{"compound": "Ni2VO4F", "space_group": "P2_1/c", "method": "r2SCAN+U", "largest atomic moment [μB]": 1.70, "magnetisation [T]": 0.00, "lead of parallel spins over the best other order [meV per magnetic atom]": -9.1}
{"compound": "PrNiO3 perovskite", "space_group": "Pnma", "method": "r2SCAN", "remark": "4f moments left out", "largest atomic moment [μB]": 0.98, "magnetisation [T]": 0.21, "size of the spin polarisation at Fermi level [%]": 100, "lead of parallel spins over the best other order [meV per magnetic atom]": 15}
{"compound": "Ni2RhIr2", "space_group": "C2/m", "method": "r2SCAN", "remark": "the magnetic order is undecided", "largest atomic moment [μB]": 0.23, "magnetisation [T]": 0.00, "size of the spin polarisation at Fermi level [%]": 0.00, "lead of parallel spins over the best other order [meV per magnetic atom]": 0.0}
{"compound": "MgFeH3", "space_group": "Pm-3m", "method": "r2SCAN", "largest atomic moment [μB]": 0.87, "magnetisation [T]": 0.33, "size of the spin polarisation at Fermi level [%]": 100, "lead of parallel spins over the best other order [meV per magnetic atom]": 43}